Computed values

PBEsol gives LaCaN in P4/nmm, #129 a heat of formation of -0.76 eV per atom. r²SCAN+SOC predicts that AuMgBa6 in I4/mmm, #139 has a heat of formation of -0.16 eV per atom.